Simulation summary

* CaSc2Pd2 (P4/mbm): optPBE-vdW (remark: doubtful) mean density of states in a window of roughly ±0.2 eV centred on EF 0.811 states/eV per atom
* Ag8Sb (I4/mmm): DFT (LDA) mean density of states in a window of roughly ±0.2 eV centred on EF 0.271 states/eV per atom
* Mg5Pd4Sn (P4/mmm), (110) surface plane, 6.6 Å film: BEEF-vdW mean density of states in a window of roughly ±0.2 eV centred on EF 0.435 states/eV per atom
* BaPtSi3 (I4mm), (100) surface, 6.6 Å film: hybrid DFT (HSE06) mean density of states in a window of roughly ±0.2 eV centred on EF 0.435 states/eV per atom
* Y6MnAs2 (P-62m): DFT (LDA) mean density of states in a window of roughly ±0.2 eV centred on EF 1.082 states/eV per atom, degree of spin polarisation around EF 9.22 %, largest on-site spin moment 1.944 Bohr magnetons
* Nb2IrAl3 (P6_3/mmc), (10-10) surface plane, 13.4 Å film: r2SCAN+SOC mean density of states in a window of roughly ±0.2 eV centred on EF 0.463 states/eV per atom
* In5Bi (R32), (10-10) surface plane, 6.6 Å film: DFT (LDA) (remark: doubtful: the cells may differ in a second way, such as a distortion that only some of them made, so their differences needn't come from the stated change) mean density of states in a window of roughly ±0.2 eV centred on EF 0.439 states/eV per atom
* Ge3Te4 (R-3m): DFT (LDA) (remark: doubtful) mean density of states in a window of roughly ±0.2 eV centred on EF 0.544 states/eV per atom
* Ir2Co (C2/m), (001) surface plane, 12.0 Å film: optPBE-vdW mean density of states in a window of roughly ±0.2 eV centred on EF 1.389 states/eV per atom, degree of spin polarisation around EF -4.16 %, largest on-site spin moment 1.579 Bohr magnetons
* TiV2C (Cmcm), (010) surface plane, 8.6 Å film: DFT-PBEsol mean density of states in a window of roughly ±0.2 eV centred on EF 0.934 states/eV per atom
* WCr4 (I4/m), (110) surface plane, 4.6 Å film: vdW-DF-C09 mean density of states in a window of roughly ±0.2 eV centred on EF 1.207 states/eV per atom
* Ti4CuAl3 (R3m): hybrid DFT (HSE06) mean density of states in a window of roughly ±0.2 eV centred on EF 0.505 states/eV per atom
* Zr4SiC2P (P-6m2), (11-20) surface plane, 5.0 Å film: HSE12 mean density of states in a window of roughly ±0.2 eV centred on EF 0.218 states/eV per atom
* Mg4Sn3 (Immm): DFT-PBEsol mean density of states in a window of roughly ±0.2 eV centred on EF 0.386 states/eV per atom
* full-Heusler TiRu2Si, (110) surface plane, 14.7 Å film: hybrid DFT (HSE06) mean density of states in a window of roughly ±0.2 eV centred on EF 0.198 states/eV per atom
* W6Ag (R-3), (10-11) surface plane, 7.8 Å film: DFT-PBEsol mean density of states in a window of roughly ±0.2 eV centred on EF 0.878 states/eV per atom
* Nb4AgSnC2 (P-6m2): HISS mean density of states in a window of roughly ±0.2 eV centred on EF 0.444 states/eV per atom
* Ni2AuSn4 (R-3m): BEEF-vdW mean density of states in a window of roughly ±0.2 eV centred on EF 0.389 states/eV per atom
* NbNi2Sn, (110)-oriented film, about 11 Å thick: BEEF-vdW mean density of states in a window of roughly ±0.2 eV centred on EF 0.579 states/eV per atom
* Ni4Au3 (I4/mmm), (001) surface plane, 12.1 Å film: r2SCAN+rVV10 mean density of states in a window of roughly ±0.2 eV centred on EF 0.807 states/eV per atom, degree of spin polarisation around EF -65.05 %, largest on-site spin moment 0.815 Bohr magnetons
* HfZr2Cu (P4/mmm), (110) surface plane, 4.4 Å film: HISS mean density of states in a window of roughly ±0.2 eV centred on EF 0.672 states/eV per atom
* MnP-type NiSi, (001) surface plane, 11.0 Å film: DFT (r2SCAN) mean density of states in a window of roughly ±0.2 eV centred on EF 0.349 states/eV per atom
* Ir3Si2 (P-3m1), (11-20) surface plane, 6.0 Å film: hybrid DFT (HSE06) mean density of states in a window of roughly ±0.2 eV centred on EF 0.385 states/eV per atom
* CsVSSe2 (P-1): DFT-PBEsol mean density of states in a window of roughly ±0.2 eV centred on EF 0.388 states/eV per atom, degree of spin polarisation around EF -46.27 %, polycrystalline shear modulus in the Voigt-Reuss-Hill approximation 9.16 GPa, Hill Young's modulus EH 23.44 GPa, largest on-site spin moment 0.429 Bohr magnetons, Poisson's ratio from the Hill-averaged bulk and shear moduli 0.280
* K3Sb2 (C2/c): hybrid DFT (HSE06) mean density of states in a window of roughly ±0.2 eV centred on EF 0.657 states/eV per atom
* CaAuSb (P6_3mc): hybrid DFT (HSE06) mean density of states in a window of roughly ±0.2 eV centred on EF 0.022 states/eV per atom
* W2C, (11-20)-oriented film, about 10 Å thick, with V for the outermost W: DFT-PBEsol mean density of states in a window of roughly ±0.2 eV centred on EF 0.659 states/eV per atom, degree of spin polarisation around EF 10.14 %, largest on-site spin moment 0.704 Bohr magnetons
* TiCoGe (P6_3mc), (10-10) surface plane, 13.7 Å film: DFT (LDA) mean density of states in a window of roughly ±0.2 eV centred on EF 1.030 states/eV per atom
* Y5P4S, (100)-oriented film, about 9 Å thick ({310} on the underlying cubic axes): MS1 mean density of states in a window of roughly ±0.2 eV centred on EF 0.220 states/eV per atom
* Cu3Ge (Pm-3m), (111) surface plane, 14.8 Å film: DFT (LDA) mean density of states in a window of roughly ±0.2 eV centred on EF 0.317 states/eV per atom
* Ir, (0001) film, about 13 Å thick, with Pt for the outermost Ir: DFT (r2SCAN) mean density of states in a window of roughly ±0.2 eV centred on EF 1.206 states/eV per atom
* Y4TaN5 (I4), (110) surface, 5.3 Å film: DFT-PBEsol mean density of states in a window of roughly ±0.2 eV centred on EF 0.570 states/eV per atom